{"formula": "e + MoF2(OH) → F + MoF(OH)+ + 2e (dissociative ionization, gas phase)", "xc": "B2GP-PLYP-D3(BJ)//ωB97X-D3(BJ)", "remark": "not checked against measurements", "thermodynamic energy threshold E_thr at 0 K [eV]": 13.29}
{"formula": "dissociation of adsorbed SiCl3 into adsorbed SiCl2 and Cl on Si/Ti-terminated C54 TiSi2(131) (a < b < c setting)", "xc": "rev-vdW-DF2", "silicon-chlorine distance in the activated complex (bond being broken) [angstrom]": 2.76, "absolute value of the transition-state imaginary frequency, frozen slab [cm-1]": 111, "transition-state net Bader charge of the adsorbate [e]": -0.90, "ZPE correction to the forward barrier [eV]": -0.01}
{"formula": "Si-substituted Pca2₁ HfO2, 6.25% of cation sites", "case": "Hf30Si2O64 SQS (one configuration), (111) film strained biaxially by -2%, collective polarization reversal with role reversal of polar and spacer layers", "xc": "r²SCAN+rVV10", "remark": "not checked against measurements", "energy of the switched state referenced to the as-built state, dopants staying on the same sites [meV per formula unit]": 0.0, "half of the polarisation reversal 2P_s along the c-axis [μC/cm2]": 44.1, "spontaneous polarisation normal to the film surface, Ps,⊥ [μC/cm2]": 26.5}
{"formula": "rhombohedral Y3Pd4", "sg": "R-3, #148", "case": "r2SCAN-relaxed structure", "xc": "LAK", "G/A (ballistic) across (0001) [×10¹⁵ S/m²]": 0.305, "G/A (ballistic) across (10-10) [×10¹⁵ S/m²]": 0.287, "G/A (ballistic) across (11-20) [×10¹⁵ S/m²]": 0.287, "G/A (ballistic) across (10-11) [×10¹⁵ S/m²]": 0.298}
{"formula": "H/O/TiN(111) with a full O layer on the next-layer N sites and an H:O ratio of 1:3, H sitting on O", "case": "tetrakis(dimethylamido)zirconium adsorbed, 0.93 nm² supercell", "xc": "rev-vdW-DF2//r²SCAN+rVV10", "remark": "not checked against measurements; a lower, reacted state exists", "molecular adsorption energy (negative if bound) [eV]": -0.55}
{"formula": "gas-phase ion-pair formation e⁻ + tBuNH2 → CH3C(CH2)(CH3)NH2⁺ (rearranged) + H⁻ + e⁻", "case": "parent molecule: tert-butylamine", "xc": "B2GP-PLYP-D3(BJ)//ωB97X-D3(BJ)", "remark": "not checked against measurements", "thermodynamic energy threshold E_thr at 0 K [eV]": 8.56}
{"formula": "ScCp2Cl dechlorination (ScCp2Cl* + AlI2* → ScCp2* + AlClI2*) over Al/Sc-terminated Al3Sc(111)", "xc": "RPBE//rev-vdW-DF2", "remark": "this method puts whole depositions too far uphill", "reaction energy with each species adsorbed separately [eV]": 0.43}
{"formula": "polar o-ZrO2 with 6.25% of the cations replaced by La and 1.56% of the O sites left vacant as compensation", "case": "film orientation (111), -1% biaxial strain, Zr30La2O63 simulation cell, one quasi-random structure", "xc": "DFT (PBEsol)", "remark": "not checked against measurements", "a-axis lattice constant [angstrom]": 5.258, "b-axis length [angstrom]": 5.060, "unit-cell dimension along the c axis [angstrom]": 5.110}
{"formula": "In-Zn-O in the amorphous phase (In:Zn at. ratio 1:3)", "case": "Zn atom (bonded to 4 O; to 5 O without the defect; 1.98 Å from the defect) at an O vacancy (charge +2; the missing O was bonded to 1 In and 3 Zn; nearest metals Zn at 2.0 Å, Zn at 2.3 Å, In at 2.6 Å, Zn at 2.7 Å and Zn at 3.3 Å)", "xc": "r2SCAN meta-GGA", "remark": "not checked against measurements; a learned potential made the glass; without the cell's charged background, about 0.2 eV higher per unit of positive charge; with the core hole its sign may differ", "initial-state contribution to the Zn 1s binding energy shift from the average over Zn atoms in the defect-free film [eV]": 0.39, "initial-state ΔBE(Zn 1s) vs. the same atom without the defect [eV]": 0.17}
{"formula": "bixbyite In2O3", "sg": "Ia-3, #206", "case": "Cu_{i} defect", "xc": "r²SCAN with HSE06 band edges", "remark": "a lower state may be missing; less sure for a partly filled d or f shell; an unsure finite-size correction; the carriers may be the host's own; a charge may not be stable; the host's gap may be too narrow", "(3+/2+) triple donor level above the valence band [eV]": 0.30, "(3+/2+) triple donor level below the conduction band [eV]": 2.30}
{"formula": "amorphous HfO2 with 6.7 OH per nm²", "case": "Cl atom (in Cl5Si2; bonded to Si; one of 5 alike) of reacted Si2Cl6 (split into Cl5Si2 (on O) and Cl (with no bond to the surface)), coverage 0.84 per nm²", "xc": "PBEsol ΔSCF on r²SCAN+rVV10 geometries", "remark": "its lab check passed, but had no case like this; one small patch, and a learned potential made the glass; other products may be lower", "Cl 2p3/2 XPS peak position on a binding-energy scale zeroed at the adsorbate-free surface's vacuum level and calibrated with one measured line [eV]": 204.67}
{"formula": "bare GaN(10-10)", "case": "etch step CH3Cl(g) → CH3 (on 1 N) + Cl (on 1 Ga) (CH3Cl breaking its C-Cl bond), 0.99 nm² cell", "xc": "r²SCAN+rVV10", "remark": "not checked against measurements", "intrinsic activation barrier (referenced to the adsorbed reactants) [eV]": 1.37, "ETS (relative to separated reactants) [eV]": 0.53, "reverse barrier height [eV]": 3.05}
{"formula": "β-Si3N4(0001) with a mixed termination of 6.0 OH nm⁻² and 6.0 NH nm⁻²", "case": "etch step (*N)2(*NH)Si(OH) + HCl(g) → (*N)(*NH)SiCl(OH) + *NH (HCl breaking the Si-N back bond (to *N)), 1.50 nm² surface cell", "xc": "HSE06-D3(BJ)//r²SCAN+rVV10 with a CCSD(T) cluster correction", "remark": "not checked against measurements; the surface is metastable, as it has a lower form", "E_ads of the reactant (negative if bound) [eV]": -0.33, "E(product) − E(separated reactants) [eV]": 0.56}
{"formula": "α-quartz SiO2", "sg": "P3_221, #154", "case": "Ga_{Si}-Al_{Si} associate, q = -1, point group C1", "xc": "PBEsol at r²SCAN's lattice", "mean Al–O distance (defect Al to 3 O neighbours) [angstrom]": 1.727}
{"formula": "complexation equilibrium [Ni(C2O4)(H2O)4](aq) + C2O4²⁻(aq) ⇌ [Ni(C2O4)2(H2O)2]²⁻(aq) + 2 H2O", "case": "ligand, in any protonation state: oxalate", "xc": "r²SCAN-D4/SMD//B3LYP-D4 with no outer waters", "remark": "the same calculation in ωB97M-V/SMD missed its lab check; the method's mean absolute error on like measurements is 8.8 log units", "base-10 logarithm of the binding constant K at 25 °C": 10.8}
{"formula": "single Na atom on freestanding pristine monolayer GaS", "xc": "rev-vdW-DF2 on r²SCAN+rVV10 geometries", "remark": "the same calculation in r2SCAN+rVV10 missed its lab check", "binding strength at the deepest site, measured from the isolated atom (positive if bound) [eV]": 0.76, "energy of the transition state for crossing the sheet, with the free atom as zero [eV]": 1.53}
{"formula": "polar orthorhombic (Pca21) HfO2 with La on 3.12% of the cation sites and F on 1.56% of the anion sites", "case": "zero external stress, single Hf31LaO63F SQS cell, lowest-lying free (unconstrained) switching path found, 32-f.u. cell", "xc": "r²SCAN+rVV10", "volume per cation site (TS) [Å^3]": 33.30, "theoretical band gap (at the transition state) [eV]": 4.92}
{"formula": "B-Ta2O5", "sg": "C2/c, #15", "case": "Pt_{Ta} defect, chemical potentials referenced to the elemental phases", "xc": "HSE06 hybrid DFT", "remark": "a hybrid suits this metal reservoir poorly; not checked against measurements", "formation energy E_f of the defect with charge -3 for a Fermi level at the top of the valence band [eV]": 19.16}
{"formula": "an isolated pair of neutral F and Au atoms", "case": "lowest electronic state found, head-on collision, by centre-of-mass energy", "xc": "scalar-relativistic Hartree-Fock", "remark": "not checked against measurements", "r_min at 1000 eV [angstrom]": 0.511, "r_min at 3000 eV [angstrom]": 0.3476}
{"formula": "electron-induced loss of a singly charged sulfur cation from gas-phase PbS2 leaving neutral PbS and 2 free electrons", "xc": "B2GP-PLYP-D3(BJ)//ωB97X-D3(BJ)", "remark": "not checked against measurements", "thermodynamic energy threshold E_thr at 0 K [eV]": 11.98}
{"formula": "bare W(110)", "case": "reaction [C4H3N]H* + Hf(NMe2)4 → [C4H3N]Hf(NMe2)3* + HNMe2 (Hf(NMe2)4 = tetrakis(dimethylamido)hafnium) at a full inhibitor layer of pyrrole (bound by pyrrole → C4H4N* + ½ H2; 4.7 per nm²), 1.48 nm² cell, gas at 10 Pa", "xc": "transition-state theory on rev-vdW-DF2//r²SCAN+rVV10", "remark": "not checked against measurements; an unconfirmed saddle; with estimated vibrations", "log10(net TOF / s⁻¹) at 150 °C, without competing reactions": -9.9, "log10(net TOF / s⁻¹) at 250 °C, without competing reactions": -9.3, "log10(net TOF / s⁻¹) at 350 °C, without competing reactions": -8.9}
{"formula": "Si(111):H (1 H per top Si)", "case": "etch step (*Si)GeH3 + HF(g) + H2O(g) → *SiH + GeH3F(g) + H2O(g) (HF breaking the last Ge-Si back bond, with H2O as the proton's relay), 1.15 nm² surface cell", "xc": "HSE06-D3(BJ)//r²SCAN+rVV10", "remark": "not checked against measurements", "ΔE_ads of the co-adsorbed reactant pair (negative if favorable) [eV]": -0.68, "net energy change from isolated reactants to isolated products [eV]": 0.21, "ΔE (separated reactants → adsorbed products) [eV]": -0.33, "desorption energy E_des of both gas-phase products [eV]": 0.54}
{"formula": "ZnSe", "sg": "F-43m", "case": "slip by 1/2[1-10] on (111), in the glide set", "xc": "LDA on r²SCAN geometries", "remark": "not checked against measurements", "γus (normal relaxation only) [mJ/m²]": 2663}
{"formula": "solid phase of Fe(CO)5", "case": "molecular solid, C2/c, 2 f.u. per primitive cell", "xc": "rev-vdW-DF2", "remark": "this method missed its lab check on differences between like compounds", "zero-point energy change on sublimation [kJ mol⁻¹]": -2.4}
{"formula": "an adatom of Ti on free-standing monolayer SnS (puckered)", "xc": "dielectric-dependent range-separated hybrid r²SCAN", "remark": "a further charge may be stable", "upper end of the range of stable charges [e]": 2, "minimum stable charge state [e]": -1}
{"formula": "Mo adatom on Rh(100)", "xc": "RPBE", "remark": "the same calculation in r2SCAN+rVV10 missed its lab check on barriers", "lowest hopping diffusion barrier [eV]": 1.195, "adatom–surface atom exchange barrier, Eex [eV]": 0.816}
{"formula": "amorphous TiO2 surface with an OH density of 4.1 nm⁻²", "case": "trimethoxy(propyl)silane adsorbed, 1.46 nm² supercell", "xc": "transition-state theory on r²SCAN+rVV10", "remark": "not checked against measurements; one patch of a glass that a learned potential made", "Arrhenius E_des for intact molecular desorption at 250 °C [eV]": 1.29, "log10(A_des / s⁻¹) for molecular desorption at 250 °C": 20.5, "log10(k_des/s⁻¹) for molecular desorption at 150 °C": 5.1, "log10(k_des/s⁻¹) for molecular desorption at 250 °C": 8.1, "log10(k_des/s⁻¹) for molecular desorption at 350 °C": 10.0, "log10(k_des/s⁻¹) for molecular desorption at 450 °C": 11.4}
{"formula": "amorphous InGaZnO4 of low density (4.75 g/cm³)", "case": "Zn atom (bonded to 4 O; 3.72 Å from the defect) at an O vacancy holding two H (charge 0; as two H on metals; the missing O was bonded to 2 In and 1 Zn; nearest metals In at 2.1 Å, In at 2.5 Å, Zn at 2.5 Å, Zn at 2.6 Å and Zn at 3.7 Å)", "xc": "HSE06 on r²SCAN geometries", "remark": "such values missed their lab check; a learned potential made the glass", "⁶⁷Zn quadrupole coupling constant (C_Q) [MHz]": -16.8}
{"formula": "isolated slab with 6 metal-atom layers built from bulk P42/nmc Hf0.5Zr0.5O2 in the (001) orientation", "case": "Miller indices referred to a 3.6 × 3.6 × 5.2 Å cell, alternating Hf and Zr planes, 1 O adsorbed as peroxide per 26 Å² cell on each surface", "xc": "r²SCAN+rVV10", "remark": "not checked against measurements", "⟨d_bond⟩ in cation layer 1 from the surface (both faces averaged) [angstrom]": 2.108, "⟨d_bond⟩ in cation layer 2 from the surface (both faces averaged) [angstrom]": 2.130, "⟨d_bond⟩ in cation layer 3 from the surface (both faces averaged) [angstrom]": 2.139}
{"formula": "the gas-phase dissociative ionization e⁻ + SeMe(NHMe) → Se(NHMe) + CH3⁺ + 2 e⁻", "xc": "ωB97M-V//ωB97X-D3(BJ)", "remark": "not checked against measurements", "thermodynamic energy threshold E_thr at 0 K [eV]": 12.00}
{"formula": "gaseous Ni(CO)(PF3)", "case": "name: carbonyl(trifluorophosphine)nickel", "xc": "binary-encounter-Bethe (BEB) theory on Hartree-Fock orbitals with an ωB97M-V threshold", "remark": "not checked against measurements; its ionization threshold is unsure; Hartree-Fock's electronic state may differ from DFT's", "electron-impact total ionization cross section (TICS) at 50 eV [Å²]": 8.63, "electron-impact total ionization cross section (TICS) at 70 eV [Å²]": 10.2, "electron-impact total ionization cross section (TICS) at 100 eV [Å²]": 11.0, "electron-impact total ionization cross section (TICS) at 200 eV [Å²]": 10.3, "electron-impact total ionization cross section (TICS) at 500 eV [Å²]": 7.08, "electron-impact total ionization cross section (TICS) at 1000 eV [Å²]": 4.60}
{"formula": "CF2O(a) → CFO(a) + F(a) on the Co(0001) facet", "xc": "optB88-vdW//rev-vdW-DF2", "remark": "not checked against measurements", "reaction energy with each species adsorbed separately [eV]": -1.04}